Computed values

Crystal, Space group, System, Functional, Remark, Result
tetragonal (P42/nmc) Hf0.75Zr0.25O2 with uncompensated vacancies on 4.69% of the O sites, -, "stress-free, one quasi-random Hf24Zr8O61 cell", r2SCAN meta-GGA, the same calculation in r2SCAN+rVV10 missed its lab check, energy referenced to the polar Pca21 structure 54.8 meV per formula unit
bare (110) face of tungsten, -, "reaction thiophene → C4H3S* + H* (by C-H scission), 1.13 nm² slab cell, gas phase at 10 Pa", transition-state theory on r2SCAN+rVV10, this method missed its lab check on sticking probabilities; with estimated vibrations, "log10(ν / s⁻¹) of the reaction out of the adsorbed state at 250 °C 12.7; common logarithm of the forward reaction rate coefficient (per second, from the adsorbed state) at 250 °C 5.3"
α-In2Se3-type monolayer of In2Se3 in its polar form, -, "the polar form is taken with its fourfold metal below and sixfold above, in an applied vertical field D/ε0, positive upward, atoms held fixed, steps are vacuum above minus below, without the applied field's own drop", GGA-PBEsol, not checked against measurements, potential step under an external out-of-plane electric field of 2 V/nm 468.2 mV
(2×1)-reconstructed Si(100) carrying one H on every dimer atom, -, "etch step (*Si)2(*SiH)SiF + HCl(g) → (*Si)2SiClF + *SiH2 (HCl breaking the Si-Si dimer bond), 1.18 nm² surface cell", ωB97M-V//r2SCAN+rVV10, not checked against measurements, ΔE_ads before reaction (negative if bound) -0.24 eV; reaction energy referenced to the separated reactants -1.22 eV
(110) ZnF2 surface, -, "reaction Zn* + 2 F* + 2 NH3(g) → Zn vacancy + ZnF2(NH3)2(g) at a top Zn atom (originally bonded to 5 F), 1.65 nm² surface cell", HSE06-D3(BJ)//r2SCAN+rVV10, not checked against measurements, net reaction energy per atom removed 1.86 eV
"Si-substituted HfO2 (monoclinic, P21/c) with a Si cation fraction of 6.25%", -, "relaxed lattice parameters and positions (zero stress), one Hf30Si2O64 SQS, no configurational averaging", r2SCAN+rVV10, not checked against measurements, shortest edge length of the pseudo-cubic unit cell 5.094 Å; middle pseudocubic lattice parameter 5.104 Å; long-axis lattice parameter of the pseudocubic cell 5.326 Å
gaseous GaMe2(OH2), -, name: aquadimethylgallium, CCSD(T)//ωB97X-D3(BJ), not checked against measurements, IE_v 6.35 eV; adiabatic ionization energy 5.07 eV; EA_vert 0.41 eV; adiabatic EA (anion relaxes to weakly associated fragments) 1.19 eV; anion VDE (anion is a weakly bound complex of fragments) 1.77 eV
amorphous SiO2 with 4.1 OH per nm², -, "reaction O-H* + Hf(NMe2)4 → O-Hf(NMe2)3* + HNMe2 (Hf(NMe2)4 = tetrakis(dimethylamido)hafnium) at a full inhibitor layer of 2,2,6,6-tetramethyl-3,5-heptanedione (enol) (bound by Hthd + OH* → C11H19O2* + H2O; 1.4 per nm²), less one molecule per cell,, 1.45 nm² cell, gas at 10 Pa", transition-state theory on r2SCAN+rVV10, not checked against measurements; one patch of a glass that a learned potential made; other bonds change too; the slab has a lower form; with estimated vibrations, "Arrhenius desorption energy E_des of the gaseous product, T = 250 °C 1.83 eV; log10(A_des / s⁻¹) for the gaseous product at 250 °C 16.8; log10 of the rate coefficient for desorption of the gaseous product in s⁻¹ at 250 °C -0.8"
a-InGaZnO4 obtained at a quenching rate of 270 K ps⁻¹, -, "Ga atom (bonded to 4 O; 3.42 Å from the defect) at an O vacancy holding one H (charge +1; as H on metal; the missing O was bonded to 2 In and 1 Ga; nearest metals Ga at 1.5 Å, In at 2.2 Å, In at 2.7 Å, Ga at 3.5 Å and Ga at 3.6 Å)", r2SCAN meta-GGA, "not checked against measurements; a learned potential made the glass; without the cell's charged background, about 0.2 eV higher per unit of positive charge; with the core hole its sign may differ", initial-state ΔBE(Ga 1s) vs. the Ga mean in the defect-free film 0.49 eV; initial-state Ga 1s core-level binding energy shift relative to the same atom in the defect-free structure -0.17 eV
dissociation of aqueous [Al(C2H3O2)(H2O)5]²⁺ into [Al(C2H3O2)(OH)(H2O)4]⁺ and H⁺, -, "ligand, in any protonation state: acetate", DLPNO-CCSD(T)/CBS//B3LYP-D4 plus ωB97M-V/SMD solvation with no outer waters and a literature proton hydration energy, the same calculation in ωB97M-V/SMD missed its lab check; the method's mean absolute error on like measurements is 4.4 log units, acid dissociation exponent at 25 °C 1.7
4H-SiC (000-1) surface with the remaining sites H-covered, -, "reaction AlCl3(g) → AlCl2* + Cl* (dissociative adsorption) at two neighbouring top atoms (bare C and bare C), 0.98 nm² surface cell", r2SCAN+rVV10, not checked against measurements, adsorption energy of the reactant before it reacts (negative values mean binding) -3.08 eV
gas-phase electron-impact dissociative ionization Mo(NH2) + e⁻ → Mo⁺ + NH2 + 2e⁻, -, -, PBE0-D3(BJ)//ωB97X-D3(BJ), not checked against measurements; a structure keeps a stray imaginary mode, thermochemical reaction threshold ΔE(0 K) 9.83 eV
amorphous SiO2 with one OH group to six Si (modelled as Si36O75H6), -, "one triplet O2 molecule, at one cell's bottleneck, in a ring of 11 Si and 11 O atoms, centred 1.69 Å from the nearest atom of the undisturbed glass, closest contact O to O 2.45 Å", rev-vdW-DF2 on r2SCAN+rVV10 geometries, not checked against measurements; the glass is a bond-switching model; the search can miss sites where the gas takes an electron or reacts, Ea for permeation (highest transition state on the easiest route through the glass vs. the free gas) 0.93 eV; Ea for diffusion (highest transition state on the easiest route through the glass vs. the most stable site) 1.21 eV
the reactant complex of the gas-phase reaction MoCl5 + cyclo[NHSiH2NHSiH2] → Mo(cyclo[NSiH2NHSiH2])Cl4 + HCl, -, doublet; second reactant: a molecular model of a silazane ring of two Si; surface modeled: silicon nitride, ωB97X-D3(BJ), -, H-Cl bond distance (bond that forms during the reaction) 2.52 Å; Mayer bond index of the H-Cl bond that the reaction creates 0.00
formation of Br⁺ and CClBrI by cleavage of the rearranged molecular ion CClBr2I⁺ in the gas phase, -, -, ωB97M-V//ωB97X-D3(BJ), not checked against measurements; the ion is at best metastable, ΔE of dissociation at 0 K 4.36 eV
aqueous cleavage of the Si-O bond of SiF3-OAs(OH)2 (a cluster model of arsenic-doped oxide) by acid hydrolysis with H3O⁺, -, "associative pathway, 3 additional explicit waters, etchant concentration 1 mol/L", r2SCAN-D4/SMD//B3LYP-D4, "this method missed its lab check; in ωB97M-V/SMD it lies below a neighboring minimum, so is no barrier from that side; probably too high, as the hydronium must stay beside the bond", Gibbs energy ΔG of transition state 3 (hydrogen transfer step) with respect to infinitely separated reactants at 25 °C 37.6 kJ mol⁻¹
amorphous phase of Si2N2O, -, "reaction Si-O + NH3 → Si-NH2 + H-O of one molecule with one Si-O bond, attack at the Si of one SiO1N3 unit, 1.61 Å bond taken as typical, leaving O shared by 2 Si with a bridging angle of 163°", r2SCAN+rVV10, "barely checked against measurements; a learned potential made the glass; probably about 0.2 eV too low, to judge by coupled cluster on molecules; the highest of 2 saddles; a higher saddle may lie on the way", E(TS) − E(free molecule) − E(empty glass) 2.93 eV
monoclinic hafnium dioxide, -, "Ni substituting for Hf (NiHf), μ_tot(q = -2) = 2 μB, μ_tot(q = -3) = 1 μB", HSE06 hybrid DFT, "the carrier changes its orbital on the way; one vibration describes it poorly; such barriers missed their lab check, and real ones can be far lower", classical barrier for electron capture at charge state -2 (configuration-coordinate diagram) 0.38 eV
tetragonal Nb2OsB2, No. 128, DFT-r2SCAN optimised crystal structure, r2SCAN + Boltzmann transport with a constant mean free path, not checked against measurements, "transverse Lorentz-force magnetoresistance Δρ/ρ (mean over three axes, B × MFP = 100 T nm) 3.7 %; transverse Lorentz-force magnetoresistance Δρ/ρ (mean over three axes, B × MFP = 1000 T nm) 91 %; longitudinal orbital MR (three-axis average, field × mean free path = 100 T nm) 1.8 %; longitudinal orbital MR (three-axis average, field × mean free path = 1000 T nm) 28 %"
Hf-doped zinc-blende AlN (18.8% of cation sites) with 6.25% compensating cation vacancies, -, "relaxed lattice parameters and positions (zero stress), one Al36Hf9N48 SQS, no configurational averaging", HSE06 on r2SCAN+rVV10 geometries, not checked against measurements, "VBO vs. wurtzite phase, anion-site alignment 0.31 eV; LUMO level relative to the wurtzite phase's LUMO, aligned at the anions -0.74 eV"
monoclinic zirconium oxide, No. 14, "vacancy–H defect pair (V(O)–H(i)), charge -2, spin 1/2, on the O site with 4 Zr at a mean 2.21 Å, about C1 symmetry, nucleus: Zr with 6 O at 2.08 to 2.27 Å, 3.44 Å from the atom with the most spin", HSE06 hybrid DFT, "hardly checked against measurements for such a metal; the orbital term is left out, and may be large; the isotropic part lacks core polarization", Zr-91 spin-dipolar hyperfine constant A_dip (A∥ = A_iso + 2A_dip) -6.59 MHz
bare Ru(0001), -, "reaction Ru(dmbd)(CO)3 → Ru(dmbd)(CO)2* + CO* (dissociative adsorption; dmbd = 2,3-dimethylbutadiene), 1.01 nm² cell", RPBE//r2SCAN+rVV10, not checked against measurements, "adsorption energy of the reactant before it reacts (negative values mean binding) -0.80 eV; energy of reaction, from isolated reactants to product -0.77 eV; E_rxn at the most stable site found (product vs. separated reactants) -1.49 eV"
an isolated pair of neutral V and Sr atoms, -, "lowest electronic state found, head-on collision, by centre-of-mass energy", scalar-relativistic LDA, not checked against measurements, minimum approach distance at an energy of 1000 eV 0.569 Å; minimum approach distance at an energy of 3000 eV 0.3918 Å
tetragonal Al3Hf, No. 139, "antisite Al on the Hf sublattice (AlHf), TiAl3 prototype, Pearson symbol tI8", RPBE + dilute-defect thermodynamics with r2SCAN vibrations, not checked against measurements, "log10 ceq (per lattice site) at 400 °C, stoichiometric composition -13.0; lg cd at thermal equilibrium, 400 °C, +0.2 at.% Al off stoichiometry, cd per lattice site -2.7; lg cd at thermal equilibrium, 400 °C, +0.2 at.% Hf off stoichiometry, cd per lattice site -18.5"